Computed values

Al$_2$GaInP$_4$ in Pm was studied in DFT-LDA (remark: doubtful: it includes the strain energy of another functional's geometry), where its formation enthalpy equals -0.43 eV atom⁻¹.
hexagonal molybdenum monophosphide was studied in SevenNet-l3i5 (machine-learned potential), where its formation enthalpy equals -0.71 eV atom⁻¹.
CdMgZn2O4 in Amm2 was studied in DFT-LDA, where its formation enthalpy equals -1.88 eV atom⁻¹.
Within GGA-PBE, Zr$_2$HfN$_4$ in I-42d (remark: doubtful: it includes the strain energy of another functional's geometry) is found to have a formation enthalpy of -1.39 eV atom⁻¹.
Within GGA-PBE, A15 Nb3Si in Pm-3n is found to have a formation enthalpy of -0.36 eV atom⁻¹.
A nanosheet of BiSbSeTe$_2$ in R3m (1-layer-thick film) was studied in PBE+D3(BJ), where its formation enthalpy equals -0.16 eV atom⁻¹.
GaBP$_2$ in P3m1 was studied in PET-MAD-S 1.6 (machine-learned potential), where its formation enthalpy equals -0.23 eV atom⁻¹.
Within MACE-MPA-0 (machine-learned potential), Si$_4$C$_2$SnGe in Pm is found to have a formation enthalpy of 0.33 eV atom⁻¹.
SnHfSe$_2$Te$_2$ in Pm was studied in PET-OMat-S (machine-learned potential) (remark: doubtful: it includes the strain energy of another functional's geometry), where its formation enthalpy equals -0.62 eV atom⁻¹.
Mn$_2$SbPSe$_6$ in R3 was studied in rVV10, where its formation enthalpy equals -0.21 eV atom⁻¹.
PbSi$_3$C$_3$Sn in Pm was studied in DFT-LDA (remark: doubtful: it includes the strain energy of another functional's geometry), where its formation enthalpy equals 0.44 eV atom⁻¹.
GeSi$_2$N$_4$ in Cc was studied in GGA-PBEsol (remark: doubtful: it includes the strain energy of another functional's geometry), where its formation enthalpy equals -0.75 eV atom⁻¹.